Within r²SCAN, intermetallic LaY2Ir9 [No. 166] is found to have an average atomic basin volume of lanthanum from Bader analysis of 18.7 Å3, an average atomic basin volume of yttrium from Bader analysis of 14.1 Å3 and an average atomic basin volume of iridium from Bader analysis of 18.6 Å3.

Within r2SCAN+rVV10, PSF3 (trifluorophosphine sulfide) [No. 14] is found to have an average atomic basin volume of phosphorus from Bader analysis of 4.8 Å3, an average atomic basin volume of sulfur from Bader analysis of 36.8 Å3 and an average atomic basin volume of fluorine from Bader analysis of 16.0 Å3.

Within r2SCAN+U+rVV10, PbMnO3 (lead manganite) [No. 13] is found to have an average atomic basin volume of lead from Bader analysis of 25.2 Å3, an average atomic basin volume of manganese from Bader analysis of 7.2 Å3 and an average atomic basin volume of oxygen from Bader analysis of 13.6 Å3.

Within r2SCAN+rVV10, intermetallic AgIn6Bi2 [No. 14] is found to have an average atomic basin volume of silver from Bader analysis of 21.8 Å3, an average atomic basin volume of indium from Bader analysis of 25.5 Å3 and an average atomic basin volume of bismuth from Bader analysis of 31.5 Å3.

Within r²SCAN, Ca3Zn3Al2 [Pnma] is found to have an average atomic basin volume of calcium from Bader analysis of 15.9 Å3, an average atomic basin volume of zinc from Bader analysis of 32.0 Å3 and an average atomic basin volume of aluminum from Bader analysis of 21.3 Å3.

Te2SO4F6 [No. 19] was studied in r²SCAN, where its average atomic basin volume of tellurium from Bader analysis equals 15.4 Å3, its average atomic basin volume of sulfur from Bader analysis equals 3.5 Å3, its average atomic basin volume of oxygen from Bader analysis equals 15.5 Å3 and its average atomic basin volume of fluorine from Bader analysis equals 16.0 Å3.

Within r²SCAN, AgBiS2 (silver bismuth sulphide) [No. 15] is found to have an average atomic basin volume of silver from Bader analysis of 20.6 Å3, an average atomic basin volume of bismuth from Bader analysis of 23.6 Å3 and an average atomic basin volume of sulfur from Bader analysis of 25.1 Å3.

intermetallic YMgAl2 [No. 123] was studied in r²SCAN, where its average atomic basin volume of yttrium from Bader analysis equals 17.2 Å3, its average atomic basin volume of magnesium from Bader analysis equals 7.4 Å3 and its average atomic basin volume of aluminum from Bader analysis equals 29.4 Å3.

Within r2SCAN+rVV10, cesium calcium indium bromide (Cs3CaIn2Br9) [No. 164] is found to have an average atomic basin volume of cesium from Bader analysis of 41.6 Å3, an average atomic basin volume of calcium from Bader analysis of 13.3 Å3, an average atomic basin volume of indium from Bader analysis of 19.2 Å3 and an average atomic basin volume of bromine from Bader analysis of 40.4 Å3.

magnesium iron aluminum oxide (MgFeAlO4) [No. 74] was studied in r2SCAN+U, where its average atomic basin volume of magnesium from Bader analysis equals 4.3 Å3, its average atomic basin volume of iron from Bader analysis equals 9.4 Å3, its average atomic basin volume of aluminum from Bader analysis equals 3.2 Å3 and its average atomic basin volume of oxygen from Bader analysis equals 13.1 Å3.

KLuGe2O6 [No. 15] was studied in r²SCAN, where its average atomic basin volume of potassium from Bader analysis equals 17.6 Å3, its average atomic basin volume of lutetium from Bader analysis equals 11.9 Å3, its average atomic basin volume of germanium from Bader analysis equals 7.9 Å3 and its average atomic basin volume of oxygen from Bader analysis equals 15.7 Å3.

Within r2SCAN+rVV10, barium tantalum sulfide (Ba3Ta2S8) [No. 166] is found to have an average atomic basin volume of barium from Bader analysis of 27.4 Å3, an average atomic basin volume of tantalum from Bader analysis of 14.2 Å3 and an average atomic basin volume of sulfur from Bader analysis of 31.3 Å3.

Within r²SCAN, Rb2Bi(IO3)5 [No. 39] is found to have an average atomic basin volume of rubidium from Bader analysis of 26.3 Å3, an average atomic basin volume of bismuth from Bader analysis of 16.9 Å3, an average atomic basin volume of iodine from Bader analysis of 16.7 Å3 and an average atomic basin volume of oxygen from Bader analysis of 16.6 Å3.

PtZn2Al6 [Immm] was studied in r²SCAN, where its average atomic basin volume of platinum from Bader analysis equals 39.8 Å3, its average atomic basin volume of zinc from Bader analysis equals 28.6 Å3 and its average atomic basin volume of aluminum from Bader analysis equals 9.5 Å3.

Within r²SCAN, intermetallic ZrIr [No. 63] is found to have an average atomic basin volume of zirconium from Bader analysis of 12.7 Å3 and an average atomic basin volume of iridium from Bader analysis of 23.9 Å3.

HfTiZn2 [P4/mmm] was studied in r²SCAN, where its average atomic basin volume of hafnium from Bader analysis equals 16.3 Å3, its average atomic basin volume of titanium from Bader analysis equals 12.6 Å3 and its average atomic basin volume of zinc from Bader analysis equals 18.9 Å3.

Within r²SCAN, intermetallic MnNi2Ir [No. 123] is found to have an average atomic basin volume of manganese from Bader analysis of 9.6 Å3, an average atomic basin volume of nickel from Bader analysis of 10.9 Å3 and an average atomic basin volume of iridium from Bader analysis of 17.3 Å3.

scandium hafnium copper germanide (Sc2HfCu4Ge4) [No. 71] was studied in r²SCAN, where its average atomic basin volume of scandium from Bader analysis equals 11.1 Å3, its average atomic basin volume of hafnium from Bader analysis equals 15.3 Å3, its average atomic basin volume of copper from Bader analysis equals 13.6 Å3 and its average atomic basin volume of germanium from Bader analysis equals 19.9 Å3.

clinohedrite (CaZnSiO4·H2O) was studied in r²SCAN, where its average atomic basin volume of calcium from Bader analysis equals 11.8 Å3, its average atomic basin volume of zinc from Bader analysis equals 11.1 Å3, its average atomic basin volume of hydrogen from Bader analysis equals 1.5 Å3, its average atomic basin volume of silicon from Bader analysis equals 2.8 Å3 and its average atomic basin volume of oxygen from Bader analysis equals 15.6 Å3.

strontium iridium silicide (Sr2Ir2Si) [No. 15] was studied in r²SCAN, where its average atomic basin volume of strontium from Bader analysis equals 18.8 Å3, its average atomic basin volume of iridium from Bader analysis equals 28.9 Å3 and its average atomic basin volume of silicon from Bader analysis equals 16.1 Å3.

Within r2SCAN+U+rVV10, rubidium silver nickel chloride (Rb3Ag2NiCl8) [No. 164] is found to have an average atomic basin volume of rubidium from Bader analysis of 28.2 Å3, an average atomic basin volume of silver from Bader analysis of 22.6 Å3, an average atomic basin volume of nickel from Bader analysis of 9.8 Å3 and an average atomic basin volume of chlorine from Bader analysis of 30.8 Å3.

C17H16BrClN2Pt [No. 2] was studied in r2SCAN+rVV10, where its average atomic basin volume of nitrogen from Bader analysis equals 11.4 Å3, its average atomic basin volume of hydrogen from Bader analysis equals 6.3 Å3, its average atomic basin volume of platinum from Bader analysis equals 21.5 Å3, its average atomic basin volume of carbon from Bader analysis equals 10.4 Å3, its average atomic basin volume of bromine from Bader analysis equals 39.4 Å3 and its average atomic basin volume of chlorine from Bader analysis equals 32.3 Å3.

Within r²SCAN, intermetallic PdCuAuIn [No. 216] is found to have an average atomic basin volume of palladium from Bader analysis of 17.4 Å3, an average atomic basin volume of copper from Bader analysis of 12.2 Å3, an average atomic basin volume of gold from Bader analysis of 19.9 Å3 and an average atomic basin volume of indium from Bader analysis of 14.8 Å3.

La2AuZn4Si3 [P-4m2] was studied in r²SCAN, where its average atomic basin volume of lanthanum from Bader analysis equals 21.9 Å3, its average atomic basin volume of gold from Bader analysis equals 23.5 Å3, its average atomic basin volume of zinc from Bader analysis equals 14.9 Å3 and its average atomic basin volume of silicon from Bader analysis equals 20.9 Å3.

intermetallic Nb2RhGa [No. 47] was studied in r²SCAN, where its average atomic basin volume of niobium from Bader analysis equals 14.6 Å3, its average atomic basin volume of rhodium from Bader analysis equals 18.5 Å3 and its average atomic basin volume of gallium from Bader analysis equals 15.6 Å3.

Within r²SCAN, CaPtCuSi2 [I-4m2] is found to have an average atomic basin volume of calcium from Bader analysis of 12.8 Å3, an average atomic basin volume of platinum from Bader analysis of 24.2 Å3, an average atomic basin volume of copper from Bader analysis of 14.2 Å3 and an average atomic basin volume of silicon from Bader analysis of 16.3 Å3.

Within r²SCAN, LiSrNpO5 [C2/c] is found to have an average atomic basin volume of lithium from Bader analysis of 3.2 Å3, an average atomic basin volume of strontium from Bader analysis of 18.3 Å3, an average atomic basin volume of neptunium from Bader analysis of 13.2 Å3 and an average atomic basin volume of oxygen from Bader analysis of 17.0 Å3.

rubidium thallium zinc fluoride (Rb2TlZn2F7) [No. 139] was studied in r²SCAN, where its average atomic basin volume of rubidium from Bader analysis equals 24.5 Å3, its average atomic basin volume of thallium from Bader analysis equals 24.0 Å3, its average atomic basin volume of zinc from Bader analysis equals 8.5 Å3 and its average atomic basin volume of fluorine from Bader analysis equals 13.7 Å3.

hafnium molybdenum nitride (HfMoN) [No. 129] was studied in r²SCAN, where its average atomic basin volume of hafnium from Bader analysis equals 11.3 Å3, its average atomic basin volume of molybdenum from Bader analysis equals 16.7 Å3 and its average atomic basin volume of nitrogen from Bader analysis equals 11.4 Å3.

Within r²SCAN, scandium rhenium silicide (Sc5Re8Si12) [No. 38] is found to have an average atomic basin volume of scandium from Bader analysis of 10.2 Å3, an average atomic basin volume of rhenium from Bader analysis of 19.1 Å3 and an average atomic basin volume of silicon from Bader analysis of 14.0 Å3.

Within r2SCAN+rVV10, Ac2Ga2S [R-3m] is found to have an average atomic basin volume of actinium from Bader analysis of 27.1 Å3, an average atomic basin volume of gallium from Bader analysis of 24.9 Å3 and an average atomic basin volume of sulfur from Bader analysis of 30.6 Å3.

Within r2SCAN+U, calcium lanthanum manganese oxide (CaLa2Mn3O9) [No. 165] is found to have an average atomic basin volume of calcium from Bader analysis of 11.9 Å3, an average atomic basin volume of lanthanum from Bader analysis of 17.1 Å3, an average atomic basin volume of manganese from Bader analysis of 7.0 Å3 and an average atomic basin volume of oxygen from Bader analysis of 11.7 Å3.